PBEsol on HSE06 geometries predicts that Ge incorporated on the Al sublattice next to Ca incorporated on the Al sublattice in AlN (charge +1, spin 1/2, about C1 symmetry, nucleus: Ca with 5 N at 2.17 to 2.90 Å, part of the defect, 2.21 Å from the atom with the most spin) has a quadrupole coupling eQVzz/h of ⁴³Ca of -3.12 MHz and a net spin on the atom (in its Voronoi cell) of 0.047 electrons.

PBEsol on HSE06 geometries predicts that Ti incorporated on the Hf sublattice next to Ca incorporated on the Hf sublattice in baddeleyite-type HfO₂ (charge -1, spin 1/2, about C1 symmetry, nucleus: Ca with 7 O at 2.19 to 2.53 Å, part of the defect, 4.51 Å from the atom with the most spin) (remark: this charge is never the stable one) has a quadrupole coupling eQVzz/h of ⁴³Ca of -4.84 MHz and a net spin on the atom (in its Voronoi cell) of 0.007 electrons.

HSE06 gives an O vacancy next to Ca incorporated on the Ga sublattice in beta-Ga₂O₃ (charge 0, spin 1/2, on the O site with 3 Ga at a mean 1.91 Å and the Ga site with 6 O at a mean 2.00 Å, about C1 symmetry, nucleus: Ca with 5 O at 2.14 to 2.31 Å, part of the defect, 3.21 Å from the atom with the most spin) (remark: this charge is never the stable one) a quadrupole coupling eQVzz/h of ⁴³Ca of -6.91 MHz, a field-gradient asymmetry η of 0.31, a net spin on the atom (in its Voronoi cell) of 0.095 electrons, a net s spin on the atom (in its PAW sphere) of 0.012 electrons, a net p spin on the atom (in its PAW sphere) of 0.005 electrons and a net d spin on the atom (in its PAW sphere) of 0.014 electrons.